Simulation summary

With SOGGA, we obtain for Bi4SnSiO10 (space group Cm) (remark: doubtful) a harmonic average of the effective mass of holes over crystal directions of 1.436 m₀. With r²SCAN+D3(BJ), we obtain for HfSe$_2$I$_2$ (space group P-1) a harmonic average of the effective mass of holes over crystal directions of 1.072 m₀. Calculations on a 2D form of KSnFI$_2$ (space group P2$_1$/m) (1 layer) with LDA yield a harmonic average of the effective mass of holes over crystal directions of 0.668 m₀. With HSEsol, we obtain for CsRbK$_2$Ca$_4$Sb$_4$ (space group I4mm) a harmonic average of the effective mass of holes over crystal directions of 2.106 m₀. With HSE06, we obtain for Zn3HgS3Se (space group Amm2) a harmonic average of the effective mass of holes over crystal directions of 0.354 m₀. Calculations on InAsS3 (space group Immm) with LDA yield a harmonic average of the effective mass of holes over crystal directions of 0.957 m₀. Calculations on 3R-CuCNS with PBEsol yield a harmonic average of the effective mass of holes over crystal directions of 0.632 m₀. With PBEsol, we obtain for Pb$_3$Hg$_3$SeTe$_4$S (space group Cm) a harmonic average of the effective mass of holes over crystal directions of 0.383 m₀ and a ΔH$_{mix}$ relative to Pb$_3$Hg$_3$SeTe$_5$ (Cm) and Pb$_3$Hg$_3$SeS$_5$ (Cm) of 17.78 meV per atom. Calculations on a 2D form of Mo$_3$S$_3$SeTe$_2$ (space group Cm) (1 layer) with LDA yield a harmonic average of the effective mass of holes over crystal directions of 0.923 m₀. Calculations on a 2D form of In$_2$HfSe$_3$ (space group P2$_1$/m) (1 layer) with N12 yield a harmonic average of the effective mass of holes over crystal directions of 0.468 m₀. With PBEsol, we obtain for RbNaPtC$_6$N$_6$ (space group P312) (remark: doubtful) a harmonic average of the effective mass of holes over crystal directions of 3.921 m₀. Calculations on SrAg$_2$S$_2$ (space group P-3m1) with LDA yield a harmonic average of the effective mass of holes over crystal directions of 0.283 m₀. With r²SCAN+rVV10, we obtain for Sr2Pb4I11Br (space group Pm) a harmonic average of the effective mass of holes over crystal directions of 1.617 m₀, a polycrystalline shear modulus in the Voigt-Reuss-Hill approximation of 6.64 GPa, an E$_{VRH}$ of 17.10 GPa, a highest Gamma-point phonon wavenumber of the calculated cell of 159.7 1/cm, a ΔH$_{mix}$ relative to SrPb$_2$Br$_6$ (R-3m) and SrPb$_2$I$_6$ (R-3m) of -8.043 meV per atom and a Poisson's ratio (Voigt–Reuss–Hill average) of 0.288. Calculations on Tl2O (space group R-3m) with r²SCAN+rVV10 yield a harmonic average of the effective mass of holes over crystal directions of 0.229 m₀. Calculations on MgPbSnS$_3$ (space group P3m1) with r²SCAN yield a harmonic average of the effective mass of holes over crystal directions of 0.231 m₀. Calculations on Rb$_2$PdF$_3$Br (space group Amm2) with vdW-DF3-opt1 (remark: doubtful) yield a harmonic average of the effective mass of holes over crystal directions of 2.352 m₀. With PBEsol, we obtain for TlInTiF$_6$ (space group Cm) a harmonic average of the effective mass of holes over crystal directions of 1.858 m₀, a polycrystalline shear modulus in the Voigt-Reuss-Hill approximation of 6.84 GPa, an E$_{VRH}$ of 18.56 GPa, a Poisson's ratio (Voigt–Reuss–Hill average) of 0.357 and a longitudinal wave speed c$_L$ in a polycrystal of 2.366 km s⁻¹. Calculations on HgAlSCl (space group P3m1) with PBEsol (remark: doubtful: it relaxed to a cell whose proportions differ from the given one's by over 8%) yield a harmonic average of the effective mass of holes over crystal directions of 0.588 m₀, a polycrystalline shear modulus in the Voigt-Reuss-Hill approximation of 8.67 GPa, an E$_{VRH}$ of 22.00 GPa, an elastic constant C$_{11}$ of 58.51 GPa and an elastic constant C$_{12}$ of 17.52 GPa. Calculations on Cd4ZnS4Se (space group R3m) with PBEsol yield a harmonic average of the effective mass of holes over crystal directions of 0.268 m₀, a polycrystalline shear modulus in the Voigt-Reuss-Hill approximation of 19.17 GPa, an E$_{VRH}$ of 52.14 GPa, an elastic constant C$_{11}$ of 92.60 GPa and an elastic constant C$_{12}$ of 48.13 GPa. With rVV10, we obtain for a 2D form of AgBSe$_2$ (space group P-1) (2 layers) a harmonic average of the effective mass of holes over crystal directions of 1.624 m₀. Calculations on Na3TaS4 (space group I-42m) with r²SCAN yield a harmonic average of the effective mass of holes over crystal directions of 3.628 m₀. With mBJ, we obtain for Ir2BiAsS2 (space group P21) a harmonic average of the effective mass of holes over crystal directions of 0.512 m₀. Calculations on K$_4$AuCuAsP (space group Cm) with MS1 yield a harmonic average of the effective mass of holes over crystal directions of 1.744 m₀. With SG4, we obtain for Ga$_4$TaNb$_3$O$_{16}$ (space group C2) (remark: doubtful) a harmonic average of the effective mass of holes over crystal directions of 2.142 m₀. With LAK, we obtain for RbNaSe (space group P4/nmm) a harmonic average of the effective mass of holes over crystal directions of 1.310 m₀. Calculations on MgCd2Hg2S5 (space group I-4m2) with PBEsol yield a harmonic average of the effective mass of holes over crystal directions of 0.240 m₀, a polycrystalline shear modulus in the Voigt-Reuss-Hill approximation of 16.86 GPa, an E$_{VRH}$ of 46.23 GPa, an elastic constant C$_{11}$ of 90.05 GPa and an elastic constant C$_{12}$ of 38.58 GPa. Calculations on HfTiSnS6 (space group No. 146) with r²SCAN+D3(BJ) yield a harmonic average of the effective mass of holes over crystal directions of 0.766 m₀, a polycrystalline shear modulus in the Voigt-Reuss-Hill approximation of 22.91 GPa, an E$_{VRH}$ of 57.03 GPa, an elastic constant C$_{11}$ of 133.3 GPa and an elastic constant C$_{12}$ of 37.78 GPa. Calculations on Cd$_4$SeSPo$_2$ (space group I-4) with HSE06 yield a harmonic average of the effective mass of holes over crystal directions of 0.150 m₀ and a ΔH$_{mix}$ relative to Cd$_2$SPo (I-42d) and Cd$_2$SePo (I-42d) of 0.624 meV per atom. Calculations on YLu$_3$S$_3$O$_4$ (space group Amm2) with PBEsol yield a harmonic average of the effective mass of holes over crystal directions of 0.785 m₀ and a ΔH$_{mix}$ relative to Y$_4$S$_3$O$_4$ (Amm2) and Lu$_4$S$_3$O$_4$ (Amm2) of 5.207 meV per atom. Calculations on Tl$_4$CdHgSe$_4$ (space group P2/m) with GLLB-SC yield a harmonic average of the effective mass of holes over crystal directions of 1.450 m₀. With r²SCAN, we obtain for InTiF$_5$ (space group Imm2) a harmonic average of the effective mass of holes over crystal directions of 0.909 m₀. With TASK, we obtain for ZnAlGaSiAs$_4$ (space group I-4) a harmonic average of the effective mass of holes over crystal directions of 0.269 m₀.